Simulation summary

Q: What does DFT-HSE06 give for chlorine on an interstitial interface site of a Sc3Si5(11-20) film on Si(001) (1.12×10¹⁴ per cm²) (remark: another sort of site lies lower; a lone dopant may differ; an idealized interface; the same calculation in r2SCAN failed its lab check)?
A: The electron injection barrier at the contact is 0.22 eV and the φB,p is 0.93 eV.

Task: estimate the r²SCAN with HSE06 band edges result for a film of TiP on H-terminated diamond(111) (remark: this method failed its lab check).
Answer: n-SBH 4.81 eV and p-SBH 0.49 eV

Q: What does r²SCAN+rVV10 with HSE06 band edges give for rhombohedral MoS2(0001) covered by WC(10-11) (remark: this method failed a lab check: a barrier's change between two metals on one substrate)?
A: The n-SBH is 0.53 eV and the p-SBH is 0.88 eV.

Q: What does r²SCAN+rVV10 with HSE06 band edges give for LiNbO2(0001) covered by Ni3B(010) (remark: this method failed a lab check: a barrier's change between two metals on one substrate)?
A: The n-SBH is 1.94 eV and the p-SBH is 0.42 eV.

Task: estimate the r²SCAN with hybrid band edges result for the 4H-SiC–GeZnO3 interface (remark: a learned potential made the glass; this method failed a lab check: barrier for electrons).
Answer: conduction band offset (CBO, GeZnO3 relative to 4H-SiC) -0.879 eV

Task: estimate the r²SCAN+rVV10 with HSE06 band edges result for ZnPtF6(01-12) covered by NiSi(001) (remark: this method failed a lab check: a barrier's change between two metals on one substrate).
Answer: n-SBH 1.15 eV and p-SBH 3.12 eV

Task: estimate the r²SCAN with hybrid band edges result for the 4H-SiC–Ge0.6Al0.4O1.8 interface (remark: a learned potential made the glass; this method failed a lab check: barrier for electrons).
Answer: conduction band offset (CBO, Ge0.6Al0.4O1.8 relative to 4H-SiC) 0.204 eV

Q: What does r²SCAN with HSE06 band edges give for a film of Ta2B on BP(001) (remark: this method failed its lab check)?
A: The n-SBH is 1.02 eV and the p-SBH is 0.93 eV.

Task: estimate the r²SCAN with HSE06 band edges result for a film of ScAl3 on AlGaN2(0001) (remark: this method failed its lab check).
Answer: n-SBH 1.09 eV and p-SBH 3.09 eV

Task: estimate the DFT-r2SCAN result for Y3Ge5(0001)/Ge(111) contact with Si dopant atoms on interfacial Ge sites (1.2×10¹⁴ per cm²) (remark: the Fermi level reaches a band edge; an idealized interface; this method failed its lab check).
Answer: electron injection barrier at the contact -0.07 eV and φB,p 0.43 eV

Q: What does r²SCAN+rVV10 with HSE06 band edges give for the B-type pentoxide-structured Nb2O5(111)/Ag(001) interface?
A: The n-SBH is 0.51 eV.

Task: estimate the r²SCAN+rVV10 with HSE06 band edges result for monolayer PdSe2 on PtTe2 (remark: this method failed a lab check: a barrier's change between two contacts, against spectra).
Answer: n-SBH 0.764 eV and p-SBH 1.481 eV